| formula | system | theory | remark | result |
|---|---|---|---|---|
| Si-I | complex of Pt at a substitutional site and interstitial H (Pt_Si–H_i), charge -1, C1 but nearly Cs symmetry, local vibrational mode: the highest of 3, mainly a stretch of Pt-H | RPBE at r2SCAN's lattice | the ground state's spin is unsure | harmonic mode frequency ω (64-site supercell, Brillouin zone sampled at one point) 1874 cm⁻¹ |
| LaF3(0001) surface | reaction La* + 3 F* + CH3CN(g) → La vacancy + LaF3(CH3CN)(g) at a top La atom (originally bonded to 9 F), A = 1.33 nm² per surface cell | HSE06-D3(BJ)//r2SCAN+rVV10 | not checked against measurements | net reaction energy per atom removed 4.96 eV |
| amorphous HfO2 layer between (001)-oriented TiN electrodes with an additional 5.2 oxygen atoms per square nanometre | Ti atom (bonded to 2 O at 1.91 to 1.94 Å and 5 N at 2.11 to 2.62 Å; 0.4 Å outside the electrode's outer plane) in a stack | r2SCAN ΔSCF | atoms' shifts narrowly missed their lab check; one small model of the interface; the stack has a lower, rebuilt form | titanium 2p3/2 photoelectron binding energy E_b below the Fermi level, calibrated to one experimental reference line 456.19 eV; shift in Ti 2p binding energy from its average over the electrode's interior titanium atoms 1.13 eV |
| reaction MoH2Cp2(g) + 6 O3(g) → Mo(s) + 8 CO2(g) + 2 CO(g) + 6 H2(g) | - | CCSD(T) with measured sublimation enthalpies | - | ΔH_rxn(298 K) -46.90 eV |
| amorphous 5:1:3 indium-gallium-zinc oxide | O atom (bonded to 2 In and 1 Zn; 3.05 Å from the defect) at interstitial H (charge -1; as a hydroxyl; nearest metals Zn at 2.6 Å, In at 2.8 Å, In at 2.9 Å, In at 3.1 Å and In at 3.1 Å) | HSE06 on r2SCAN geometries | such values missed their lab check; a learned potential made the glass; metals trap two of the electrons, and in HSE06 such forms are almost never as stable as charge +1; includes a lasting rearrangement of the glass | ¹⁷O C_Q 5.01 MHz |
| amorphous SiO2 with 4.1×10¹⁴ OH/cm² | reaction O-[C4H12NSi]* + Hf(MeCp)2Me2 → O-Hf(MeCp)2Me* + [C4H12NSi]Me (Hf(MeCp)2Me2 = dimethylbis(methylcyclopentadienyl)hafnium) at a full inhibitor layer of bis(dimethylamino)dimethylsilane (bound by SiMe2(NMe2)2 + H* → SiC4H12N* + C2H7N; 2.1 per nm²), less one molecule per cell,, in-plane cell area 1.45 nm², pressure of the gas 10 Pa | transition-state theory on HSE06-D3(BJ)//r2SCAN+rVV10 | not checked against measurements; a higher saddle may lie on the way; from a constrained structure, not a true saddle; one patch of a glass that a learned potential made; the reference layer relaxed to a lower form; the slab has a lower form; the true top may be higher; with estimated vibrations | log10 of the site-normalized net reaction rate in s⁻¹ at 150 °C, with competing channels neglected -26.5; log10 of the site-normalized net reaction rate in s⁻¹ at 250 °C, with competing channels neglected -22.0; log10 of the site-normalized net reaction rate in s⁻¹ at 350 °C, with competing channels neglected -18.8 |
| LiNbO3-type LiTaO3 | substitutional La on the Li site (La_Li) | DD-RSH-CAM | - | emission FWHM at room temperature for hole capture in charge state +1 0.67 eV |
| low-density a-InGaZnO4 (ρ = 5.24 g/cm³) | Ga atom (with a share of the trapped electrons; neighbours O at 1.86, 1.88 and 1.90 Å; nearest metal In at 2.64 Å; 2.19 Å from the defect) at an O vacancy holding one H (charge -1; as H on metal; the missing O was bonded to 2 Ga and 1 Zn; nearest metals Ga at 2.0 Å, Ga at 2.2 Å, In at 2.6 Å, Zn at 2.6 Å and Ga at 3.3 Å) | HSE06 on r2SCAN geometries | such values missed their lab check; a learned potential made the glass; it may ionize in a larger cell; metals trap two of the electrons, and in HSE06 such forms are almost never as stable as charge +1 | ⁷¹Ga quadrupolar coupling constant C_Q 22.9 MHz; quadrupolar asymmetry parameter η_Q 0.75 |
| the aqueous equilibrium [MoO2(OH)2(H2O)] + C6H6O3 ⇌ [MoO2(C6H5O3)(OH)(H2O)] + H2O | ligand, in any protonation state: maltolate | LC-ωPBE-D3(BJ)/SMD//B3LYP-D4 with no outer waters | not checked against measurements, and ωB97M-V/SMD's mean absolute error on binding constants is 8.1 log units | log K at 25 °C 5.9 |
| free pair of neutral aluminum and platinum atoms | zero of energy at infinitely separated atoms, lowest electronic state obtained | scalar-relativistic Hartree-Fock | not checked against measurements; lacks spin-orbit coupling, which matters here | interatomic potential energy U(r) at r = 0.9 Å 186.6 eV; interatomic potential energy U(r) at r = 1 Å 118.5 eV; interatomic potential energy U(r) at r = 1.1 Å 74.91 eV; interatomic potential energy U(r) at r = 1.2 Å 47.01 eV; interatomic potential energy U(r) at r = 1.3 Å 29.22 eV; interatomic potential energy U(r) at r = 1.4 Å 17.78 eV |
| amorphous 2:1:3 indium-gallium-zinc oxide | In atom (bonded to 5 O; 2.85 Å from the defect) at interstitial H (charge +1; as a hydroxyl; nearest metals Zn at 2.4 Å, Zn at 2.4 Å, In at 2.7 Å, In at 2.8 Å and In at 2.8 Å) | r2SCAN | not checked against measurements; a learned potential made the glass; without the cell's charged background, about 0.2 eV higher per unit of positive charge; with the core hole its sign may differ | initial-state In 1s core-level binding energy shift relative to the In average in the defect-free film 0.21 eV; defect-induced initial-state shift in the In 1s binding energy of the same atom -0.10 eV |
| bare Cu(111) | surface Cu atom (bonded to H and 9 Cu; level with the adsorbate-free surface's top heavy atom; one of 3 alike) beside the adsorbed product of the step EtSH → SEt* + H* (EtSH dissociates at a bond to H), coverage 1.14 per nm² | r2SCAN on r2SCAN+rVV10 geometries | the product may have lower forms | ground-state q_Bader(Cu) 0.07 e; Bader charge of Cu with the core hole (hole charge included) 0.56 e; CLS_max − CLS_min for Cu 2p3/2 over like atoms (initial state) 0.11 eV |